Calculated properties

1. Mn5Fe3Co4Sn2Si2 in I-42m: PBEsol bulk modulus 219 GPa
2. CaPtP in P213: PET-OMat-S (machine-learned potential) bulk modulus 92 GPa
3. AgPd5Al in P1: EAM (force field) bulk modulus 157 GPa
4. La7Ac in Fm-3m: MACE-MPA-0 (machine-learned potential) bulk modulus 23 GPa
5. LaAu4 in I4/mmm: PBEsol bulk modulus 115 GPa
6. TiMnRhCo in F-43m: MACE-MPA-0 (machine-learned potential) bulk modulus 193 GPa
7. Pd5Ag in C2/m: r2SCAN bulk modulus 168 GPa
8. Ag3Rh3Co6Al4 in Cm: PET-OMat-S (machine-learned potential) bulk modulus 150 GPa
9. Nb4MoGe3 in I4/mcm: PBEsol bulk modulus 205 GPa
10. KRbLi2Te2 in P4mm: r2SCAN bulk modulus 20 GPa
11. SrLaAsS in R3m: MACE-MPA-0+D3(BJ) (machine-learned potential) bulk modulus 57 GPa
12. FeRuCoNi in Fmmm: PET-OMat-S (machine-learned potential) bulk modulus 140 GPa
13. Y4SnSiS2 in I-4m2: PET-OMAD-S (machine-learned potential) bulk modulus 75 GPa
14. Ir2Zn2B in P4/mbm: PET-OMat-S (machine-learned potential) bulk modulus 188 GPa
15. La4Pt3AuGe8 in Cm: PET-MAD-S 1.6 (machine-learned potential) bulk modulus 83 GPa
16. Cs2SrSn2S4 in C2/m: PET-OMAD-S (machine-learned potential) bulk modulus 22 GPa
17. MgHgZn2Se3S in Cm: HSE06 bulk modulus 57 GPa
18. RbKCu2H4 in F-43m: PBEsol (remark: doubtful: the cell's symmetry or starting geometry may have kept it from a lower structure) bulk modulus 42 GPa
19. RhCoAl2 in Fm-3m: SevenNet-l3i5 (machine-learned potential) bulk modulus 206 GPa
20. Ti7Mn2 in C2/m: PBEsol bulk modulus 137 GPa
21. BeCdSn4Zn2Te8 in P-1: PET-OMAD-S (machine-learned potential) bulk modulus 51 GPa
22. InGaTeS in Pm: r2SCAN+D3(BJ) bulk modulus 29 GPa
23. MnCu5Ge2 in Amm2: SevenNet-0 (machine-learned potential) (remark: not the ground state) bulk modulus 104 GPa
24. IrCo4Ni2 in R3m: MACE-MPA-0 (machine-learned potential) bulk modulus 221 GPa
25. RhCo3Pt in R3m: MACE-MPA-0 (machine-learned potential) bulk modulus 212 GPa
26. Hf2Zr2C in C2/m: PET-OMAD-S (machine-learned potential) bulk modulus 105 GPa
27. MgLu2TiO6 in P21/c: PBEsol bulk modulus 177 GPa
28. MgIr2O6 in P42/mnm: PBEsol bulk modulus 224 GPa
29. La5AgZn4 in P4/mmm: PBEsol bulk modulus 54 GPa
30. TiCoIr in Imma: MACE-MPA-0 (machine-learned potential) bulk modulus 229 GPa
31. W5Ir4Ni in P4/mmm: PBEsol bulk modulus 346 GPa
32. Cr8N in P42/mnm: SevenNet-l3i5 (machine-learned potential) bulk modulus 207 GPa